First-principles data

gas-phase reaction e + Si(SiCl3)Cl2 → SiCl3⁺ + SiCl2 + 2e
functional: PBE0-D3(BJ)//ωB97X-D3(BJ)
remark: not checked against measurements
thermochemical threshold energy at 0 K: 9.64 eV

Hg solute atom at the [001] symmetric tilt Σ5 (210) grain boundary in face-centred cubic Al, one Al atom replaced by solute per 0.89 nm² of GB, 2.0 Å from the boundary plane
functional: DFT (r2SCAN)
remark: this method missed its lab check
segregation energy from a substitutional site in bulk Al (negative if bound): -0.44 eV

a-SiO2 slab with 4.1 surface OH per nm², full inhibitor layer of 2,2,6,6-tetramethyl-3,5-heptanedione (enol) (bound by Hthd + OH* → C11H19O2* + H2O), supercell area 1.45 nm², surface density 1.4 molecules per nm²
functional: ωB97M-V//r2SCAN+rVV10
remark: r2SCAN+rVV10 missed its lab check on layers' densities and losses; one patch of a glass that a learned potential made; the full layer is unfavourable at 200 °C and 100 Pa; the slab has a lower form
mean reaction energy per molecule: -0.24 eV
reaction energy of putting back the most weakly held molecule: -0.10 eV

gaseous Ru(CO)2(CNMe), name: dicarbonyl(methyl isocyanide)ruthenium
functional: r2SCAN-D4//ωB97X-D3(BJ)
remark: not checked against measurements
vertical ionization energy: 6.66 eV
adiabatic ionization energy: 6.63 eV
vertical electron affinity: 0.92 eV
adiabatic electron affinity: 1.55 eV
anion vertical detachment energy: 1.98 eV

P21/c HfO2 co-doped with 6.25% Nb on the cation sublattice and 3.12% N on the anion sublattice, fully relaxed, single Hf30Nb2O62N2 SQS
functional: r2SCAN+rVV10
effective coordination number of N: 3.5
mean bond length of N: 2.103 Å

InCl3 on clean anatase TiO2(101), non-dissociative adsorption, θ = 0.86 nm⁻²
functional: ωB97M-V//r2SCAN+rVV10
remark: not checked against measurements; counts from the monomer, though the vapour can be largely dimers
adsorption energy (negative if bound): -2.26 eV

*CFO → *CF + *O over Ir(111)
functional: r2SCAN+rVV10//rev-vdW-DF2
remark: the same calculation in rev-vdW-DF2 missed its lab check
activation barrier from the adsorbed reactant: 1.88 eV

Rh2BaP2 (space group I4/mmm), r2SCAN-optimized geometry
functional: LAK
ballistic conductance per area (across the (001) plane): 0.413 ×10¹⁵ S/m²
ballistic conductance per area (across the (100) plane): 0.568 ×10¹⁵ S/m²
ballistic conductance per area (across the (110) plane): 0.609 ×10¹⁵ S/m²
ballistic conductance per area (across the (101) plane): 0.565 ×10¹⁵ S/m²
ballistic conductance per area (across the (111) plane): 0.605 ×10¹⁵ S/m²

clean tungsten (110) surface, reaction HfCl4 → HfCl3* + Cl* at a full inhibitor layer of trichloro(propyl)silane (bound by Si(nPr)Cl3 → SiC3H7* + 3 Cl*; 1.3 per nm²), 1.48 nm² surface unit cell, gas-phase pressure of 10 Pa
functional: transition-state theory on r2SCAN+rVV10
remark: not checked against measurements; from a constrained structure, not a true saddle; the inhibitors move aside, over an unknown barrier; with estimated vibrations
log10 of the net rate per site in s⁻¹, ignoring competing reactions (150 °C): 4.2
log10 of the net rate per site in s⁻¹, ignoring competing reactions (250 °C): 4.1
log10 of the net rate per site in s⁻¹, ignoring competing reactions (350 °C): 3.8

isolated Ge⁰–Cd⁰ atom pair, lowest electronic state found, relative to the separated-atom limit
functional: scalar-relativistic ωB97M-V
remark: not checked against measurements; the basis may hold a barely bound electron too tightly
interaction energy (0.35 Å apart): 6329.8 eV

GaPtZr (space group P-62c), r2SCAN-optimized geometry
functional: DFT (r2SCAN)
ballistic conductance per area (across the (0001) plane): 0.316 ×10¹⁵ S/m²
ballistic conductance per area (across the (10-10) plane): 0.120 ×10¹⁵ S/m²
ballistic conductance per area (across the (11-20) plane): 0.123 ×10¹⁵ S/m²
ballistic conductance per area (across the (10-11) plane): 0.219 ×10¹⁵ S/m²

substitutional Y on the Hf site in the TiN(111)/orthorhombic Hf0.5Zr0.5O2/TiN(111) stack with 5.6 extra O atoms per nm², site 2.9 Å from the electrode's outer plane (interface 1), 7 O neighbours, 6.3×10¹³ /cm²
functional: DFT-PBEsol
remark: one site in one model; not checked against measurements
formation energy at the electrode's Fermi level (against hcp Y and hcp Hf): -1.61 eV

gas-phase dissociation C6H5I → C6H4I (SMILES Ic1[c]cccc1) + H, parent molecule: iodobenzene
functional: PBE0-D3(BJ)//ωB97X-D3(BJ)
remark: not checked against measurements
bond dissociation energy at 0 K: 4.67 eV

step in which adsorbed CH2CHCCH and adsorbed O react to give adsorbed CHCHCCH and adsorbed OH on Mo(110)
functional: harmonic transition-state theory on r2SCAN+rVV10//rev-vdW-DF2
remark: the same calculation in rev-vdW-DF2 missed its lab check on barriers
log10 of the forward rate constant in s⁻¹ (200 °C, per site at unit coverages): -1.7
log10 of the forward rate constant in s⁻¹ (300 °C, per site at unit coverages): 0.8
log10 of the forward rate constant in s⁻¹ (400 °C, per site at unit coverages): 2.6
log10 of the backward rate constant in s⁻¹ (300 °C, per site at unit coverages): 7.5

amorphous In-Ga-Zn oxide (In:Ga:Zn = 4:2:3), O atom (neighbours Ga at 1.87 Å (which has 4 O), Zn at 2.04 Å (4 O), In at 2.19 Å (6 O), In at 2.23 Å (6 O); 2.38 Å from the defect) at interstitial H (charge -1; as H on metal; nearest metals In at 1.8 Å, Zn at 1.8 Å, Ga at 2.8 Å, In at 2.9 Å and Zn at 3.0 Å)
functional: LAK ΔSCF on r2SCAN geometries
remark: not checked against measurements; a learned potential made the glass; usually not the lowest form at this charge; without the cell's charged background, about 0.2 eV higher per unit of positive charge
core-level O 1s binding-energy shift (relative to its element's mean in the defect-free film): 0.16 eV

W adatom on freestanding pristine 1H-MoS2 monolayer, biaxially stretched by 4%
functional: r2SCAN+rVV10
remark: this method missed its lab check
binding energy (at its deepest site, against the free atom, positive if bound): 4.95 eV
energy relative to the free atom (at the transition state for passing through): -3.06 eV
energy relative to bulk W (at its deepest site): 3.40 eV
energy relative to bulk W (at the transition state for passing through): 5.30 eV

a-InZnO (In:Zn = 2:1), O atom (bonded to 4 In; 2.68 Å from the defect) at an O vacancy holding two H (charge 0; as two H on metals; the missing O was bonded to 4 In; nearest metals In at 2.1 Å, In at 2.2 Å, In at 2.7 Å, In at 3.0 Å and In at 3.5 Å)
functional: DFT (r2SCAN)
remark: not checked against measurements; a learned potential made the glass; the structure isn't a minimum in HSE06; with the core hole its sign may differ
initial-state O 1s binding-energy shift (relative to its element's mean in the defect-free film): -0.37 eV
initial-state O 1s binding-energy shift (relative to the same atom without the defect): 0.11 eV

Si-I, vacancy–C defect pair (VSi–CSi), charge -2, C1 but nearly Cs symmetry, local vibrational mode: the highest of 2
functional: RPBE at r2SCAN's lattice
remark: the ground state's spin is unsure
harmonic wavenumber (64-site cell, one k-point): 766 cm-1

twofold-coordinated N with a dangling bond (bonded to two Si) near Si3N4/GaN interfaces on polar GaN faces, 1.8 Å into the amorphous Si3N4 from interface 2, the N face, (000-1), of GaN against Si3N4, total charge 0, reaction: among the atoms of N• + H2, a step that breaks N-H and N-H and forms N-H
functional: hybrid DFT (HSE06)
remark: one path at one site in one model; a more direct path may be much lower; an end point may not be fully relaxed; more than one step, with one saddle converged; not checked against measurements
energy of the transition state relative to the neutral dangling bond alone and H2 in the gas: 0.09 eV

amorphous indium gallium zinc oxide with an atomic ratio of In:Ga:Zn = 3:1:1, In atom (bonded to 5 O; 3.83 Å from the defect) at an O vacancy holding one H (charge +1; as H on metal; the missing O was bonded to 1 In and 3 Zn; nearest metals In at 2.0 Å, Zn at 2.1 Å, Zn at 2.2 Å, Zn at 2.7 Å and Zn at 3.2 Å)
functional: DFT (r2SCAN)
remark: such values missed their lab check, which had only other elements; a learned potential made the glass
quadrupole coupling C_Q of ¹¹⁵In: 209 MHz
field-gradient asymmetry η: 0.52

GaN with SiO2 films on its polar faces, Ga atom (bonded to 4 N at 1.95 Å; 5.9 Å into the GaN from the interface at the Ga face (0001) of GaN) in a stack
functional: hybrid DFT (HSE06)
remark: one small model of the interface
intrinsic-atomic-orbital (IAO) charge of Ga (ground state): 0.86 e

bare (100) face of TiN, C atom (in C5H9O2; bonded to 4 C) of reacted tBuCOOH (split into C5H9O2 (on Ti) and H (on Ti)), adsorption density 0.86 nm⁻²
functional: PBEsol ΔSCF on r2SCAN+rVV10 geometries
remark: its lab check passed, but had no case like this; other products may be lower; the hole is probably overscreened in this small cell; a charge-transfer final state, so the main line may lie higher
core-level C 1s binding energy (from the Fermi level, calibrated to one measured line): 286.19 eV

InAs (space group F-43m), perfect screw dislocation, Burgers vector 1/2⟨110⟩, line along ⟨110⟩, core structure: shuffle set, in the middle of a six-membered ring, dipole array with cores 21 Å apart
functional: LAK on r2SCAN geometries
remark: the same calculation in HSE06 missed its lab check; the cell has little or no gap, so it may not be converged
highest filled level above the bulk valence band (with a bulk gap of 0.26 eV): 0.10 eV
lowest empty level above the bulk valence band (with a bulk gap of 0.26 eV): 0.22 eV

NiSi (space group Pnma), (100) slab, outer planes as cut: Ni/Ni/Si/Si at depths of 0.0/0.1/1.0/1.7 Å, axes: 5.2 × 3.4 × 5.6 Å
functional: RPBE//rev-vdW-DF2
remark: not checked against measurements
surface energy (at mid-range chemical potentials): 2.2 J/m²

ligand substitution in water ([Au(CH4N2S)(H2O)]⁺ + CH4N2S ⇄ [Au(CH4N2S)2]⁺ + H2O), ligand, in any protonation state: thiourea
functional: PBE0-D3(BJ)/SMD//B3LYP-D4 with no outer waters
remark: the same calculation in ωB97M-V/SMD missed its lab check; the method's mean absolute error on like measurements is 8.8 log units
log10 of the binding constant at 25 °C: 14.8

a free-standing (0001) film of 3 cation layers cut from wurtzite (P63mc) ZnO, bare, faces named by its polarization as cut
functional: r2SCAN+rVV10
remark: this method missed its lab check; the film left that phase as it relaxed, and what it became depends on the search
change from the bulk in the spacing between cation layers 1 and 2 (counted from the polarization's positive face): -8.5 %
change from the bulk in the spacing between cation layers 2 and 3 (counted from the polarization's positive face): -8.4 %

the gas-phase ion-pair formation e⁻ + ScCl2(OiPr) → ScCl(OiPr)⁺ + Cl⁻ + e⁻
functional: PBE0-D3(BJ)//ωB97X-D3(BJ)
remark: not checked against measurements
thermochemical threshold energy at 0 K: 7.88 eV

decomposition CH2N* → HCN* + H* over Si-terminated IrSi(011), indexed with b < a < c
functional: optB88-vdW//rev-vdW-DF2
remark: not checked against measurements
reaction energy (each species adsorbed separately): 0.24 eV

gaseous SnClBr3⁺, doublet, cation of: tribromochlorotin
functional: ωB97X-D3(BJ)
Sn-Cl distance: 2.235 Å
shortest Sn-Br distance (center to ligand): 2.367 Å
longest Sn-Br distance (center to ligand): 2.495 Å
smallest Br-Sn-Br angle: 72 degrees
largest Br-Sn-Br angle: 115 degrees
smallest Br-Sn-Cl angle: 112 degrees

antipolar orthorhombic (Pbca) ZrO2 with Ge on 12.5% of the cation sites, with the dopants filling adjacent cation planes in turn, normal to the polar phase's a axis, unstrained Zr28Ge4O64 supercell
functional: DFT (r2SCAN)
remark: not checked against measurements
shortest edge of the pseudocubic cell: 5.053 Å
middle edge of the pseudocubic cell: 5.092 Å
longest edge of the pseudocubic cell: 5.209 Å

SnCl2(O2CH)⁻/SnCl3(O2CH) DEA channel (gas phase, Cl atom loss with anion rearrangement)
functional: PBE0-D3(BJ)//ωB97X-D3(BJ)
remark: not checked against measurements
thermochemical threshold energy at 0 K: -0.47 eV

underdense amorphous InGaZnO4 of density 5.24 g/cm³, Zn atom (bonded to 3 O at 1.86 to 1.93 Å), quenched sample no. 1, free of defects
functional: LAK on r2SCAN geometries
remark: such values missed their lab check; a learned potential made the glass
quadrupole coupling C_Q of ⁶⁷Zn: 50.9 MHz